Crystal; Symmetry; Functional; Remark; Result; measured
rhombohedral KNdS2(10-14) on cubic CuBr(110); -; r²SCAN+rVV10; -; "work of separation per unit area 0.657 J m-2; shortest interatomic distance across the interface 2.16 Å; interface dipole barrier -1.39 eV"; -
cubic GaSb(111)A/rhombohedral Ga2O3(0001) heterojunction; -; r²SCAN+rVV10 with HSE06 band edges; -; "valence-band offset (GaSb minus Ga2O3) 4.21 eV; conduction-band offset (GaSb minus Ga2O3) 0.188 eV"; -
rhombohedral B(01-12)/half-Heusler LiZnN(110) heterojunction, coincidence cell 2; -; r²SCAN+rVV10 with HSE06 band edges; -; "valence-band offset (B minus LiZnN) 0.979 eV; conduction-band offset (B minus LiZnN) 1.13 eV"; -
cubic Xe(100)/cubic Lu2Ti2O7(100) heterojunction; -; r²SCAN+rVV10 with HSE06 band edges; -; "valence-band offset (Xe minus Lu2Ti2O7) -1.30 eV; conduction-band offset (Xe minus Lu2Ti2O7) 1.40 eV"; -
1L-PtSe2/1L-PtSTe; -; HSE06 with r²SCAN's spin-orbit shift; -; "computed Eg(PtSTe) 1.23 eV; computed Eg(PtSe2) 1.74 eV"; -
orthorhombic Tl2ZrO3; Pnma; HSE06; -; computed smallest direct gap 2.15 eV; -
forsterite (Mg2SiO4); Pnma; HSE06; -; computed smallest direct gap 6.70 eV; optical gap = 7.5 eV (forsterite, single crystal, onset of absorption, possibly excitonic, band gap may be higher, optical transmission)
monoclinic ScSe2; C2/m; a fit to the RPA's screening (on r²SCAN's bands); -; screening parameter μ 1.24 Å⁻¹; -
Si/Ge on Si0.25Ge0.75(001); -; HSE06 with spin–orbit coupling; -; "conduction-band offset (Ge minus Si) 0.727 eV; valence-band offset (Si minus Ge) -0.651 eV; computed Eg(Si) 0.627 eV; computed Eg(Ge) 0.704 eV"; the interface of Si with Ge: conduction band offset = 0.15 eV (in size, electron affinity difference from n-n heterojunction barriers, current density), valence band offset = 0.22 eV (Ge's edge is the higher, (100) face, pseudomorphic, strained Si on Ge substrate, X-ray photoelectron spectroscopy)
Fm-3m YP(100) on P4/mbm Hf3Si2(100); -; r²SCAN+rVV10; -; "work of separation per unit area 1.84 J m-2; shortest interatomic distance across the interface 2.38 Å; contact potential difference 0.608 eV"; -
orthorhombic MoO3(100)/rhombohedral CaGa2As2(10-14) heterojunction; -; r²SCAN+rVV10 with HSE06 band edges; -; "valence-band offset (MoO3 minus CaGa2As2) -3.72 eV; conduction-band offset (MoO3 minus CaGa2As2) -0.917 eV"; -
BL MnSb2F12; -; r²SCAN+rVV10; this method failed a lab check: normal stiffness; perpendicular interlayer spring constant per unit area (k⊥) 57.4 GPa/nm; -
Al0.1875Ga0.8125N/In0.1875Al0.8125N on Al0.1875Ga0.8125N(0001); -; HSE06 with spin–orbit coupling; -; "conduction-band offset (In0.1875Al0.8125N minus Al0.1875Ga0.8125N) 0.0777 eV; computed Eg(Al0.1875Ga0.8125N) 3.60 eV"; -
ZnS–AlP heterointerface grown on Al0.3125Ga0.6875P(110); -; HSE06 with spin–orbit coupling; -; "valence-band offset (ZnS minus AlP) -0.641 eV; computed Eg(ZnS) 3.23 eV; computed Eg(AlP) 2.21 eV"; -
cubic RuSi(110)/cubic BAs(110) heterojunction; -; r²SCAN+rVV10 with HSE06 band edges; -; "valence-band offset (RuSi minus BAs) 0.457 eV; conduction-band offset (RuSi minus BAs) -0.601 eV"; -
tetragonal Sn(100) on CsCl-type NdZn(110); -; r²SCAN+rVV10; -; "work of separation per unit area 1.90 J m-2; shortest interatomic distance across the interface 2.87 Å; contact potential difference 0.732 eV"; -
cubic GaSb(110) on ilmenite-type CaSnO3(01-12); -; r²SCAN+rVV10; -; "work of separation per unit area 0.660 J m-2; shortest interatomic distance across the interface 1.93 Å; interface dipole barrier 1.01 eV"; -
P213 CoSi(100) on P4/nmm CaHCl(001); -; r²SCAN+rVV10 with HSE06 band edges; this method failed a lab check: a barrier's change between two metals on one substrate; "n-type barrier height 1.48 eV; p-type barrier height 3.44 eV"; -
Ta(110) coating on CaF2(111) (fluorite structure); -; r²SCAN+rVV10; -; interfacial separation 2.31 Å; -
Pnma LaBO3(100) on P3221 SiO2(10-10); -; r²SCAN+rVV10 with HSE06 band edges; -; "valence-band offset (LaBO3 minus SiO2) 1.13 eV; conduction-band offset (LaBO3 minus SiO2) 0.00224 eV"; -
monoclinic Sc4GaTe3; P2/c; r²SCAN+rVV10; -; heat of formation -1.2 eV/atom; -
rhombohedral BaSnF6(10-10)/tetragonal SrWO4(001) heterojunction; -; r²SCAN+rVV10 with HSE06 band edges; -; "valence-band offset (BaSnF6 minus SrWO4) -2.59 eV; conduction-band offset (BaSnF6 minus SrWO4) -0.786 eV"; -
F-43m AlSb(100) on P42/mnm FeGa3(001); -; r²SCAN+rVV10; -; "work of separation per unit area 2.16 J m-2; shortest interatomic distance across the interface 2.46 Å; interface dipole barrier 1.22 eV"; -
tetragonal CdSnAs2(110) on zinc-blende AlSb(110); -; r²SCAN+rVV10; -; "work of separation per unit area 1.47 J m-2; shortest interatomic distance across the interface 2.43 Å; interface dipole barrier 0.0169 eV"; -